DFT results

According to LDA on r²SCAN+rVV10 geometries, a free-standing (111) film of 6 cation layers cut from cubic (fluorite, Fm-3m) CeO2 (1×2 cell, bare, doped with 2 La for Ce and 1 O vacancy per 102 Å² cell, dopants in the second cation layer) (remark: not checked against measurements) has a solution energy (taking up hexagonal La2O3 and giving off fluorite CeO2) of 0.017 eV per La and a change in vacuum-level discontinuity on dopant incorporation (surface near the dopants minus remote surface) of -0.38 eV.